First-principles data

| Crystal | Space group | Case | Functional | Remark | Result | measured |
|---|---|---|---|---|---|---|
| Cu6Zn5Al | Cmmm | (010) face, 6.3 Å film | HSE | doubtful: it includes the strain energy of another functional's geometry | specific surface energy 1.24 J/m2 | - |
| delafossite CuAlO2 | R-3m | beryllium on the aluminum site (Be_{Al}), 1 in 7 | r²SCAN | - | net magnetic moment of the simulation cell (spin only) 1 μ_B; largest single-site spin moment (m_max) 0.142 μ_B | - |
| BaMnP2Se8 | P-3 | (10-10) surface, 10.5 Å film | WC | - | valence band maximum below the vacuum level 5.64 eV | - |
| Co2Se3 | - | slab model of the (0001) surface, about 10 Å thick, with Cr for the outermost Co | GGA-PBEsol | - | net magnetization 0.27 μB/atom | - |
| CsCuF3 | P4/mbm | (101) face, 11.7 Å film | vdW-DF-cx | - | calculated electronic band gap 0.00 eV | - |
| A15 Nb3Sn | Pm-3n | Li substituting for Nb, 1 in 24 | HISS | doubtful: the cell isn't fully relaxed | average DOS within approximately ±0.4 eV of the Fermi level 0.688 states/eV per atom | - |
| Pt2Sn | I4/mmm | (100) surface, 7.8 Å film | r2SCAN+SOC | - | electron work function 4.82 eV | - |
| Zr4N3 | I4/mmm | (100) surface, 6.8 Å film | GGA-PBEsol | - | specific surface energy 1.68 J/m2 | - |
| SrAgCu | - | slab model of the (11-20) surface, about 11 Å thick, with Au for the outermost Ag | LDA | - | electron work function 3.48 eV | - |
| Li4TeO5 | P-1 | fluorine on the oxygen site (F_{O}) (site 5 of 5), 1 in 20 | r2SCAN+rVV10 | - | calculated largest eigenvalue gap in the neighborhood of the Fermi level 1.697 eV; calculated HOMO-LUMO energy gap ΔE_HL 0.711 eV | - |
| Ca2AlF8 | C2/m | (100) face, 13.1 Å film | r²SCAN | - | electron work function 7.84 eV | - |
| Mg2SiO4 | P-3m1 | scandium on the magnesium site (Sc_{Mg}) (site 1 of 2), 1 in 8 | mBJ | - | net magnetic moment of the simulation cell (spin only) 1 μ_B; largest single-site spin moment (m_max) 0.842 μ_B | - |
| Ti2CoIr3 | Pmn21 | - | MACE-MPA-0 (machine-learned potential) | - | formation enthalpy -0.64 eV/atom | - |
| LaSnBi2 | P4/mmm | neutral Bi-on-Sn antisite, 32-atom cell, from the pure elements | GGA-PBEsol | - | E_f -0.05 eV | - |
| 1T-TiSe2 | - | silicon on the selenium site (Si_{Se}), 1 in 18 | PET-MAD-S 1.6 (machine-learned potential) | doubtful: it includes the strain energy of another functional's geometry | substitution energy 3.70 eV | - |
| GaAl3P3As | Amm2 | neutral gallium-on-aluminum antisite (Ga_{Al}) (next to 1 As and 3 P), 32-atom cell, from the pure elements | r²SCAN | - | E_f 0.44 eV | - |
| Zr2AuAl2 | P4/mbm | - | GGA-PBEsol | - | c33 187.1 GPa; c44 107.8 GPa; Hill-averaged Poisson ratio 0.233; polycrystalline longitudinal elastic wave velocity v_l 5.514 km s⁻¹; isotropic aggregate V_S 3.253 km s⁻¹; Debye temperature from elastic constants 406.3 K | - |
| BaMgGe | P4/nmm | - | r²SCAN | - | lattice parameter along the a axis 4.675 Å; c lattice constant 7.894 Å; theoretical density 4.509 g/cm3; average nearest-neighbor distance 3.051 Å; mean nearest-neighbour (NN) distance of germanium for a coordination number of 4 2.843 Å | a = 4.64, c = 7.92 Å (anti-PbFCl type), density = 4.56 g/cm³ (anti-PbFCl type, from cell volume, X-ray) |
| Sc4Pt3Ag | R-3m | neutral hydrogen interstitial defect (H_{i}), 32-atom cell | r²SCAN | - | average DOS within approximately ±0.4 eV of the Fermi level 0.608 states/eV per atom | - |
| Nb5Ge3 | Fmmm | - | r²SCAN | - | average DOS within approximately ±0.4 eV of the Fermi level 0.406 states/eV per atom | - |
| WPt2Ge3 | Pmc21 | - | GGA-PBEsol | - | average DOS within approximately ±0.4 eV of the Fermi level 0.238 states/eV per atom; G_VRH 86.23 GPa; polycrystalline Young's modulus (Hill) 225.2 GPa; Hill-averaged Poisson ratio 0.306; polycrystalline longitudinal elastic wave velocity v_l 4.703 km s⁻¹; isotropic aggregate V_S 2.488 km s⁻¹ | - |
| Zn3InAlSe6 | R3 | - | HSE | - | calculated largest eigenvalue gap in the neighborhood of the Fermi level 2.297 eV; calculated HOMO-LUMO energy gap ΔE_HL 2.297 eV | - |
| ordered GaP0.4Sb0.6 | R3m | (11-20) face, 4.1 Å film | r²SCAN | - | EA 3.75 eV | - |
| Li2BrI | Cm | - | WC | doubtful | harmonic mean of the directional hole effective masses 1.223 m_e | - |
| Sc4Zn3Al | R-3m | neutral scandium-on-zinc antisite (Sc_{Zn}) (site 1 of 2), 32-atom cell, from the pure elements | vdW-DF3-opt1 | doubtful: it includes the strain energy of another functional's geometry | E_f 1.79 eV | - |
| YNi4As2 | P42/mnm | (001) surface, 9.3 Å film | HSE | - | average DOS within approximately ±0.2 eV of the Fermi level 0.545 states/eV per atom | - |
| Ta2O5 | C2/m | - | MS2 | - | formation enthalpy -2.81 eV/atom | Ta2O5 (orthorhombic): formation enthalpy = -2048 kJ/mol |
| α-P3N5 | C2/c | arsenic on the phosphorus site (As_{P}) (site 2 of 2), 16.7% As | HSE | - | calculated largest eigenvalue gap in the neighborhood of the Fermi level 5.127 eV; calculated HOMO-LUMO energy gap ΔE_HL 5.127 eV | P3N5 (amorphous): optical gap = 5.1 eV (film, approximate value) |
| Fe3Co2Ni3 | P3m1 | - | MEAM (force field) | - | bulk modulus 197 GPa | - |
| ScTiAg4 | P4/mmm | - | r²SCAN | - | net magnetization 0.13 μB/atom | - |
| PdCuGaO4 | Imma | neutral palladium vacancy (V_{Pd}), 28-atom cell | GGA-PBEsol | - | net magnetic moment of the simulation cell (spin only) 4 μ_B; largest single-site spin moment (m_max) 0.538 μ_B | - |
| CaRhSiN | P4/nmm | - | GAM | - | average DOS within approximately ±0.2 eV of the Fermi level 0.167 states/eV per atom | - |